{"formula": "SrCo4Ge6", "sg": "I-42m", "case": "(001) face, 12.8 Å film", "xc": "hybrid DFT (HSE06)", "work function Φ [eV]": 4.04}
{"formula": "Fe4CoNi11", "sg": "C2/m", "case": "neutral Ni antisite on the Fe site (next to 1 Co and 11 Ni), 48-atom cell, from the pure elements", "xc": "DFT (PBEsol)", "energy of formation [eV]": 0.39}
{"formula": "CuZnBi", "case": "Sn incorporated on the Bi sublattice in a sheet, 1 in 8", "xc": "MS-PBEl", "remark": "doubtful", "density of electronic states g(E) within roughly 0.4 eV on either side of the Fermi level [states/eV per atom]": 0.269}
{"formula": "ordered Sn0.5Ge0.5Se2", "sg": "P2/m", "case": "two-dimensional structure, 2 layers", "xc": "rev-vdW-DF2", "remark": "doubtful", "work function Φ [eV]": 5.91}
{"formula": "MoCo2", "case": "(001) film, about 8 Å thick ({0001} on the underlying hexagonal axes), with Al for the outermost Co", "xc": "DFT (PBEsol)", "average nearest-neighbour interatomic distance [angstrom]": 2.488, "geometric thickness (center to center of the outermost atoms) [angstrom]": 7.713, "nearest-neighbour distance from a substitution site to the rest of the slab [angstrom]": 2.597}
{"formula": "Pt4GaSn", "sg": "P4/mmm", "xc": "hybrid DFT (HSE06)", "calculated VBM–CBM gap [eV]": 0.00}
{"formula": "Mg2Pd4In3", "sg": "P-3m1", "case": "(11-20) surface, 6.8 Å film", "xc": "hybrid DFT (HSE06)", "remark": "doubtful: it includes the strain energy of another functional's geometry", "surface energy γ [J m-2]": 0.91}
{"formula": "Ca2Pd3AuGa4", "sg": "C222", "case": "Sn substituting for Ga (site 2 of 3), 1 in 12", "xc": "OFR2", "remark": "doubtful: it includes the strain energy of another functional's geometry", "substitution energy [eV]": 0.21}
{"formula": "Pd2Ni", "sg": "I4/mmm", "case": "(100) face, 4.1 Å film", "xc": "optB88-vdW", "density of electronic states g(E) within roughly 0.2 eV on either side of the Fermi level [states/eV per atom]": 1.676, "spin polarization P close to the Fermi level [%]": -68.98, "maximum local spin moment [μ_B]": 1.035}
{"formula": "zircon-type LuCrO4", "case": "(110) face, 7.4 Å film", "xc": "hybrid DFT (HSE06)", "remark": "doubtful: the run may have ended in a false, metastable or unconverged electronic or spin state", "calculated VBM–CBM gap [eV]": 0.00}
{"formula": "Ti5Ru6As", "case": "(001)-cut slab, about 13 Å thick (on the ordered crystal's own axes), with Hf for the outermost Ti", "xc": "HSE12s", "work function Φ [eV]": 4.42}
{"formula": "LiYS2", "sg": "I4_1/amd", "case": "neutral Li antisite on the Y site, 32-atom cell", "xc": "DFT (r2SCAN)", "remark": "doubtful: the moment doesn't fit the electron count, so bands are partly filled on this k-mesh", "total spin moment ms of the cell [μ_B]": 0.993, "maximum local spin moment [μ_B]": 0.117}
{"formula": "Ra2PdO3", "sg": "Immm", "xc": "r²SCAN+D3(BJ)-ATM", "formation energy from the elements [eV atom⁻¹]": -2.08}
{"formula": "Mo6Ag", "sg": "Fmmm", "case": "(010) surface, 11.0 Å film", "xc": "r²SCAN+D3(BJ)-ATM", "work function Φ [eV]": 4.55}
{"formula": "La3AuAg3", "sg": "Imm2", "case": "(100) face, 7.4 Å film", "xc": "DFT (r2SCAN)", "average nearest-neighbour interatomic distance [angstrom]": 2.930, "distance between the top and bottom atomic planes of the slab [angstrom]": 5.770, "minimum interatomic distance [angstrom]": 2.777}
{"formula": "KNa2PO3S", "sg": "Cm", "xc": "hybrid DFT (HSE06)", "calculated largest energy gap near the Fermi level [eV]": 5.302, "calculated energy separation between the highest filled and lowest empty states [eV]": 5.302}
{"formula": "ordered In0.375Ga0.625Sb", "sg": "P-4m2", "case": "Zn incorporated on the In sublattice (site 2 of 2), 1 in 6", "xc": "r²SCAN+D3(BJ)", "remark": "doubtful", "substitution energy [eV]": 0.22}
{"formula": "orthorhombic ZnGeN2", "sg": "Pna2_1", "xc": "vdW-DF-C09", "remark": "doubtful: it includes the strain energy of another functional's geometry", "formation energy from the elements [eV atom⁻¹]": -0.53}
{"formula": "Sr2TeBr2", "sg": "R-3m", "case": "two-dimensional structure, 1 layer", "xc": "rVV10", "energy of cleavage [J m-2]": 0.21}
{"formula": "Y5SbBi4", "sg": "Immm", "case": "(100) surface, 8.8 Å film", "xc": "DFT (r2SCAN)", "density of electronic states g(E) within roughly 0.2 eV on either side of the Fermi level [states/eV per atom]": 0.131}
{"formula": "Cr16CoNi", "sg": "C2/m", "xc": "DFT (r2SCAN)", "remark": "doubtful", "mean interatomic distance between cobalt and its 8 nearest neighbouring atoms [angstrom]": 2.454, "mean interatomic distance between nickel and its 8 nearest neighbouring atoms [angstrom]": 2.465}
{"formula": "Ta3Pt4", "sg": "I4/mmm", "case": "(110) face, 7.1 Å film", "xc": "DFT (r2SCAN)", "average nearest-neighbour interatomic distance [angstrom]": 2.651, "distance between the top and bottom atomic planes of the slab [angstrom]": 4.785, "minimum interatomic distance [angstrom]": 2.584}
{"formula": "CuAlSSe", "sg": "Cc", "case": "(010) face, 15.3 Å film", "xc": "hybrid DFT (HSE06)", "average nearest-neighbour interatomic distance [angstrom]": 2.286, "distance between the top and bottom atomic planes of the slab [angstrom]": 14.22, "minimum interatomic distance [angstrom]": 2.145}
{"formula": "RbZnP", "sg": "P-6m2", "case": "(11-20) face, 6.1 Å film", "xc": "SG4", "remark": "doubtful: it includes the strain energy of another functional's geometry", "surface energy γ [J m-2]": 0.47}
{"formula": "Y4N2S2Se", "sg": "C2/m", "xc": "HISS", "electron band mass [mₑ]": 0.93}
{"formula": "Tl3CoCl5", "sg": "I4/mcm", "case": "neutral Tl self-interstitial, 36-atom cell, from the pure elements", "xc": "DFT (r2SCAN)", "energy of formation [eV]": 0.95}
{"formula": "ScGeTe", "sg": "P4/nmm", "case": "(100) face, 17.2 Å film", "xc": "AM05", "remark": "doubtful: it includes the strain energy of another functional's geometry", "surface energy γ [J m-2]": 1.05}
{"formula": "ZnSe", "sg": "P4_2/mnm", "xc": "B1WC", "median optical transition energy [eV]": 6.249}
{"formula": "UAs", "sg": "Fm-3m", "experiment": "ordered moment = 1.9 μB (NaCl type, for U, type f1 magnetic phase, neutron diffraction)", "xc": "WC", "density of electronic states g(E) within roughly 0.4 eV on either side of the Fermi level [states/eV per atom]": 2.793, "spin polarization P close to the Fermi level [%]": 70.70, "maximum local spin moment [μ_B]": 1.910}
{"formula": "AgCuZn2", "sg": "I-4m2", "case": "neutral Cu-on-Ag antisite, 36-atom cell", "xc": "DFT (r2SCAN)", "density of electronic states g(E) within roughly 0.4 eV on either side of the Fermi level [states/eV per atom]": 0.208}
{"formula": "LaCo2Ga5", "sg": "Immm", "xc": "PET-OMat-S (machine-learned potential)", "lowest ω_opt(Γ) (< 0 if imaginary) [1/cm]": 57.54}
{"formula": "Ti2STe3", "sg": "Pm", "xc": "r²SCAN+SOC", "density of electronic states g(E) within roughly 0.4 eV on either side of the Fermi level [states/eV per atom]": 0.436}